DFT results

1. TaNb3C2 (space group Pmn21), (100) surface, 6.1 Å film: GGA-PBEsol workfunction 3.6 eV
2. monoclinic Ge4C(110) slab (space group C2/m), film thickness 7.2 Å: r2SCAN meta-GGA workfunction 4.4 eV
3. SrPdAgAs2 (space group P4/nmm), (100) surface, 6.6 Å film: vdW-DF workfunction 4.0 eV
4. tetragonal Zr3Fe2Ir(110) slab (space group P4/mmm), film thickness 9.0 Å: HISS (remark: doubtful) workfunction 4.1 eV